Computed values

| formula | space group | theory | average volume per atom [A^3/atom] |
|---|---|---|---|
| C₈H₃ClN₃OS₄ | Pna2₁ | r²SCAN+rVV10 | 14.0 |
| ScMn2C2 | Fddd | DFT-r2SCAN | 10.8 |
| Cs2SrCo3F12 | C2/m | r²SCAN+U | 16.1 |
| Hf₂CoRh | Fm3̄m | DFT-r2SCAN | 16.7 |
| NiV₃(PO₄)₄ | Pm | r²SCAN+U | 11.3 |
| Na₃Tl₃AgCl₈ | C2/m | r²SCAN+rVV10 | 27.3 |
| Ta₄NbRu | P4/mmm | DFT-r2SCAN | 17.2 |
| Tl₂InCl₃ | Cmcm | r²SCAN+rVV10 | 30.4 |